Simulation summary

formula & system & functional & remark & lower limit of log10 of the uptake rate on Mo(110) over that on Si3N4 (550 °C) & upper limit of log10 of the uptake rate on Mo(110) over that on Si3N4 (550 °C) \\
\hline
bare Mo(110) versus amorphous Si3N4 with 4.3 NH2 and 4.3 NH per nm² & initial uptake of MoO2Cl2 after the inhibitor acetylacetone (enol) (100 Pa; a full layer wherever it stays), precursor at 10 Pa & transition-state theory on r2SCAN+rVV10 (no better than guessing on published processes) & this method missed its lab check on sticking probabilities; first steps on ideal surfaces, not a film's selectivity; one patch of a glass that a learned potential made; the limits are for a further step that takes 1 s or no time; the slab has a lower form; this approach missed its lab check on selectivity; uptake on Mo(110) is rough & 15.1 & 19.7 \\